Simulation summary

trigonal TiVN(11-20) slab (space group P3m1), 7.2 Å film by DFT (r2SCAN) -> total magnetic moment per atom 0.2 Bohr magnetons per atom
trigonal Ni₂Au₃CuSn₆ (space group P-3m1) by r²SCAN+rVV10+SOC -> DOS within ~0.4 eV of EF 0.381 states/eV per atom
tetragonal MnGaSi(001) slab (space group I4/mmm), 9.2 Å film by hybrid DFT (HSE06) -> calculated bandgap 0.0 eV
B7N4P3 (space group Cm), sheet, 1 layer by TASK -> ionization potential 3.8 eV